Computed values

the reaction cyclo[C(CH3)(SiH)CHCHCHCH]* → (MeCp)* + SiH* on Si-terminated HfSi(210) (axes b < c < a) by r²SCAN+rVV10//rev-vdW-DF2 (remark: not checked against measurements) => ΔE_r (each adsorbed species calculated separately) -0.51 eV